[PBEsol] Ga4Ir2Sr3(010) in #12, film 6.7 angstroms in thickness: density of states within about 0.2 eV of the Fermi energy = 0.534 states/eV per atom